CaCu4P2 (P42/mnm) was studied in r2SCAN+rVV10, where its bulk modulus equals 120 GPa.
Within DFT-HSE06, orthorhombic ScSbS3 (Pnma, #62) is found to have a cell volume per atom of 23.7 Å3/atom.
Within r2SCAN+rVV10, orthorhombic La5Pb2Sn2 (Cmce, #64) is found to have a ρ_calc of 7.37 g/cc, a decomposition energy (negative if stable) of -2 meV/atom, an energy of cohesion of 4.70 eV atom⁻¹ and a DOS at the Fermi level of 0.43 per eV per atom.
the triclinic CaRuO4 (010) surface (P-1, #2) was studied in DFT-r2SCAN, where its specific surface energy equals 0.70 J/m².